1. InGaZnO4 (amorphous, quench rate = 270 K/ps), O atom (bonded to 1 In, 1 Ga and 2 Zn at 1.95 to 2.37 Å), pristine structure from quench run 4: LAK on r2SCAN geometries (remark: such values missed their lab check; a learned potential made the glass) ¹⁷O NMR quadrupolar coupling parameter C_Q -2.59 MHz